Formula & Space group & Theory & Remark & HfTaZr–HfTaV mixing energy (P3m1 endmembers as reference) [meV atom⁻¹] \\
\hline
VZr$_2$Ta$_3$Hf$_3$ & R3, rhombohedral & vdW-DF2 & doubtful: it includes the strain energy of another functional's geometry & -26.13 \\